Computed values

Cs2ThI2Br4 (I4/mmm) was studied in r2SCAN+SOC (remark: doubtful: it includes the strain energy of another functional's geometry), where its energy relative to the composition-weighted average of Cs$_2$ThI$_6$ and Cs$_2$ThBr$_6$ in their Fm$\bar{3}$m forms equals 3.780 meV atom⁻¹.